DFT results

- zinc-blende GaAs in F-43m, vacancy of As, charge -1, atom: As with 4 Ga at 2.44 to 2.49 Å, 4.0 Å from the defect: HSE06 ΔSCF on r2SCAN geometries (remark: such values missed their lab check; one k-point can split like atoms by about 0.3 eV) As 3d binding energy shift with respect to the pristine bulk -0.39 eV